First-principles data

DFT-r2SCAN gives V2Ru2PtAu3 (Fmmm, no. 69) (remark: doubtful: the cell and its end members may not have kept one structure) a ΔE_mix vs. P4/mmm VRuPt2 and P4/mmm VRuAu2 of 26.13 meV/atom.